Calculated properties

Compound, Symmetry, Case, Method, Remark, Result
w-ZnO:Cd with Cd at 8.33% of cation sites, -, "(0001)-oriented film at +2% biaxial strain, single Zn44Cd4O48 special quasirandom structure", r²SCAN+rVV10, -, "average effective coordination number of Zn 4.0; d_mean(Zn), bond length 1.983 Å; average effective coordination number of Cd 4.0; d_mean(Cd), bond length 2.181 Å; average effective coordination number of O 3.9; d_mean(O), bond length 1.992 Å"
polar orthorhombic (Pca21) HfO2 with La on 12.5% of the cation sites and Mo on 6.25% of the cation sites, -, "stress-free, one quasi-random Hf26La4Mo2O64 cell, single domain, axis 1 the long one and 3 along the polarization as counted from fluorite", r²SCAN+rVV10, not checked against measurements, elastic stiffness coefficient c11 (Voigt notation) 276 GPa; elastic stiffness coefficient c22 (Voigt notation) 343 GPa; elastic stiffness coefficient c33 (Voigt notation) 342 GPa; elastic stiffness coefficient c23 (Voigt notation) 126 GPa; elastic stiffness coefficient c13 (Voigt notation) 92 GPa; elastic stiffness coefficient c12 (Voigt notation) 119 GPa
amorphous Ga-Zn mixed oxide with a molar Ga-to-Zn ratio of 1:1, -, "Zn atom (neighbours O at 1.95, 1.95 and 2.04 Å; H at 1.59 Å; nearest metal Zn at 2.98 Å; 1.59 Å from the defect) at interstitial H (charge -1; as H on metal; nearest metals Zn at 1.6 Å, Ga at 2.1 Å, Ga at 2.4 Å, Zn at 3.0 Å and Zn at 3.1 Å)", DFT-r2SCAN, such values missed their lab check; a learned potential made the glass; usually not the lowest form at this charge, C_Q(⁶⁷Zn) -16.8 MHz; asymmetry parameter η of the electric field gradient tensor 0.35
"Si(OSiH3)3-OSiH3 + HF2⁻ + NH4⁺ reaction (aqueous, Si-O cleavage, SiO2 cluster model)", -, "microsolvated by 3 additional H2O, c(preassociated etchant) = 1 mol/L, associative path", B3LYP-D4/C-PCM, this method missed its lab check, free-energy increase ΔG at 25 °C between the two states identified by ωB97M-V as setting the barrier 69.7 kJ mol⁻¹
HZO, Pc, "hydrogen interstitial defect neighboring hafnium-site strontium, polar orthorhombic phase, Hf and Zr in alternate (001) planes, charge -3, atom: Hf with 1 H at 2.06 Å and 7 O at 2.10 to 2.35 Å, 2.1 Å from the defect", PBEsol ΔSCF on r²SCAN geometries, "such values missed their lab check, which had only other elements; the frozen core may make Hf's shifts 10 to 20% too large", Hf 4f BE shift vs. pristine crystal -0.50 eV
amorphous In-Zn oxide (In:Zn = 1:5), -, "Zn atom (bonded to 5 O; to 4 O without the defect; 3.70 Å from the defect) at an O vacancy with one H 2.6 Å away (charge +1; as H on metal; the missing O was bonded to 1 In and 3 Zn; the metals nearest to the vacant site are Zn at 2.4 Å, Zn at 2.6 Å, Zn at 2.7 Å, In at 2.9 Å and Zn at 3.1 Å)", LAK on r²SCAN geometries, such values missed their lab check; a learned potential made the glass; includes a lasting rearrangement of the glass, C_Q(⁶⁷Zn) -24.0 MHz
scandium-doped P6₃mc ZnO with 1.39% substitution on the zinc sublattice (5.9×10²⁰ dopant atoms/cm³), -, "periodic dopants in the neutral charge state, lattice vectors of the r2SCAN-relaxed undoped host, spin-orbit effects omitted", LAK on r²SCAN geometries, the same calculation in HSE06 missed its lab check, "m_opt,∥c (undoped host, RBA, matched electron concentration) 0.389 mₑ; m_opt,⊥c (undoped host, RBA, matched electron concentration) 0.403 mₑ"
H-terminated GaN(000-1), -, "reaction GaCl(g) + H* → GaHCl* (insertion in a surface bond) at a surface N atom, three-quarters of the surface atoms H-terminated, A = 1.05 nm² per cell", transition-state theory on RPBE//r²SCAN+rVV10, not checked against measurements, "log10 of the number of barrier crossings per second per free site from the gas at 1 Torr, 700 °C -2.8; log10 of the number of barrier crossings per second per free site from the gas at 1 Torr, 900 °C -1.8; log10 of the number of barrier crossings per second per free site from the gas at 1 Torr, 1100 °C -1.1; log k (base 10, s⁻¹) referenced to the adsorbed state, T = 700 °C 4.5; log k (base 10, s⁻¹) referenced to the adsorbed state, T = 900 °C 5.9; log k (base 10, s⁻¹) referenced to the adsorbed state, T = 1100 °C 7.0"
rock salt ZnO with S on 8.33% of the anion sites, -, "stress-free, Zn48O44S4 cell", r²SCAN+rVV10, -, cell volume normalised by the number of cation sites 20.39 Å^3
Mo(110) with no preadsorbed species, -, "band of the torsion of CH3 bonded to C (3 modes per cell) at the reacting site after the step SiH3(NiPr2) → SiH3* + NiPr2*, supercell cross-section 1.1 nm²", rev-vdW-DF2, such values missed their lab check in r2SCAN+rVV10; the product may have lower forms, intensity-weighted centroid of the harmonic frequencies 313 cm-1
amorphous In-Ga-Zn oxide (In:Ga:Zn = 1:2:1), -, "Ga atom (neighbours O at 1.83, 1.84 and 1.84 Å; H at 1.60 Å; nearest metal Zn at 2.93 Å; 1.6 Å from the defect) at an O vacancy holding two H (charge 0; as two H on metals; the missing O was bonded to 2 Ga and 1 Zn; nearest metals Zn at 1.7 Å, Ga at 1.9 Å, Ga at 2.1 Å, Ga at 3.1 Å and Zn at 3.3 Å)", DFT-r2SCAN, such values missed their lab check; a learned potential made the glass, ⁷¹Ga quadrupole coupling C_Q (eQV_zz/h) 22.1 MHz; asymmetry parameter η of the electric field gradient tensor 0.03
tetragonal Ta4N3, I4/mmm, "vanadium hopping between interstitial positions, vacancy-ordered rock-salt structure", DFT-r2SCAN, not checked against measurements; the ideal crystal is unstable in this method, "migration energy for three-dimensional diffusion 2.59 eV; transition-state solution energy of V, highest saddle, vs. elemental bulk V 8.83 eV"